First-principles data

LaScCu2 [Fm-3m] by GGA-PBEsol (remark: doubtful) -> mean Fermi velocity ⟨vF⟩ 2.916 10⁵ m/s
Pd8Te [I4/mmm] by vdW-DF2 -> density of electronic states g(E) within roughly 0.2 eV on either side of the Fermi level 1.029 states/eV per atom
NaGeSb [P3m1] by GGA-PBEsol -> atomic volume 27.4 Å3/atom
hexagonal Mn3Ge [P63/mmc], +1.2% biaxial strain in the (11-20) plane by PET-OMat-S (machine-learned potential) -> E_strain 0.388 meV/atom, half-trace of the in-plane stress tensor (compression negative) 0.715 GPa
ordered Ge0.25Si0.75 [P-4m2], -1.5% biaxial strain in the (001) plane by optPBE-vdW -> E_strain 4.877 meV/atom, half-trace of the in-plane stress tensor (compression negative) -2.456 GPa
CaAgSiGe2 [I4mm] by AM05 -> atomic volume 20.0 Å3/atom
YCu2GeAs [I4mm] by r²SCAN -> density ρ 7.105 g cm⁻³, average nearest-neighbor distance ⟨dNN⟩ 2.552 Å, unit cell dimension a 4.023 Å, unit-cell parameter c 10.50 Å, mean bond length between the Cu site and its 4 nearest neighbours 2.433 Å
YCuAu2 [I4/mmm] by r²SCAN -> density ρ 11.94 g cm⁻³, average nearest-neighbor distance ⟨dNN⟩ 2.911 Å, unit cell dimension a 4.755 Å, unit-cell parameter c 6.721 Å, mean bond length between the Cu site and its 12 nearest neighbours 3.061 Å